Computed values

Al-doped CdTe (F-43m, 4.5×10²⁰ cm⁻³, 3.12% of Cd sites substituted), periodic array of neutral dopants, at the undoped r2SCAN+rVV10 lattice, no spin-orbit coupling; r²SCAN (remark: not checked against measurements); doped-to-undoped band velocity ratio at the Fermi surface, corrected for supercell band folding: 0.98; unfolded-band spectral weight at k_F: 92 %; proportion of the band's wavefunction weight on Al sites at E = E_F: 4.1 %; wavefunction weight of the undoped band on the replaced atom at k_F: 1.4 %
O-site Cl in amorphous In-Ga mixed oxide ([In]:[Ga] = 1:1), at an O site originally bonded to Ga at 1.85 Å, Ga at 1.88 Å, Ga at 2.04 Å; r²SCAN (remark: a learned potential made the glass; not checked against measurements; one site in one model); Fermi level, counted upwards from the conduction band minimum, at which the ion takes two electrons and parts into a neutral O vacancy and a distant ion (charge +1): 0.79 eV
cubic AlNi (Pm-3m, #221), Nb randomly substituted for Al, 2.8 per 100 lattice sites, or 6% of the Al sites, begun with parallel moments; PBEsol; shortest Nb–Nb distance: 2.86 angstrom; minimum interatomic distance r_min for Nb-Al pairs: 2.85 angstrom; minimum interatomic distance r_min for Nb-Ni pairs: 2.50 angstrom; shortest Al–Al distance: 2.79 angstrom; minimum interatomic distance r_min for Al-Ni pairs: 2.42 angstrom; shortest Ni–Ni distance: 2.77 angstrom
amorphous In-Ga-Zn oxide (In:Ga:Zn = 3:1:1), O atom (neighbours Zn at 2.09 Å (which has 4 O), In at 2.19 Å (5 O), In at 2.25 Å (5 O), In at 2.31 Å (4 O); 2.42 Å from the defect) at an O vacancy holding one H (charge -1; as H on metal; the missing O was bonded to 2 In and 2 Zn; nearest metals Zn at 1.8 Å, Zn at 1.9 Å, In at 2.1 Å, In at 2.6 Å and Zn at 3.7 Å); LAK ΔSCF on r2SCAN geometries (remark: not checked against measurements; a learned potential made the glass; it may ionize in a larger cell; metals trap two of the electrons, and in HSE06 such forms are almost never as stable as charge +1; without the cell's charged background, about 0.2 eV higher per unit of positive charge); O 1s chemical shift in binding energy, referenced to the average of all O sites in the defect-free film: -0.40 eV
the reaction NiCp2* + H* → Ni(Cp)* + CpH* on Ni/Si-terminated NiSi(111) precovered with 2.6 H per nm², 1.54 nm² cell; rev-vdW-DF2 (remark: this method missed its lab check on clean surfaces' barriers; the layer rearranges into a higher form than its reference, and a lower one may exist; the path may rise further; the barrier may be too low, as DFT didn't follow the whole path; only an estimate, as no saddle converged); activation energy E_a (reference: reactants adsorbed separately): 0.94 eV
single F-for-O substitution in an amorphous oxide with cation composition In:Ga:Zn = 2:3:1, at an O site originally bonded to Ga at 1.84 Å, Ga at 1.87 Å, In at 2.07 Å; HISS (remark: a learned potential made the glass; not checked against measurements; one site in one model); Fermi level, counted upwards from the conduction band minimum, at which the ion takes two electrons and parts into a neutral O vacancy and a distant ion (charge +1): -0.20 eV
monoclinic Ga2O3, niobium substitutional on gallium (Nb_Ga), octahedral Ga site, charge +1, 1 unpaired electron, no free-carrier scattering, 1e20 defects/cm³, averaged over directions; r2SCAN + T-matrix and Boltzmann transport (remark: this method missed its lab check on dopants that give free carriers; the defect's scattering is probably a little low; leaves out scattering by the defect's spin or reorientation); κ_lat at 300 K with the defect modeled as a pure force-constant perturbation: 17.3 W/mK
W (Im-3m, #229), ordered alloy with platinum at a site fraction x = 1/16 on the tungsten sublattice, neutral W15Pt cell of symmetry Pm-3m, in tension along [100], other stresses relaxed; PBEsol (remark: not checked against measurements; earlier instabilities weren't tested); ideal tensile strength (ITS, first local maximum in true stress): 20.6 GPa; engineering tensile strain at peak stress: 12.5 %; change in ideal tensile strength relative to the pure host: -31.1 %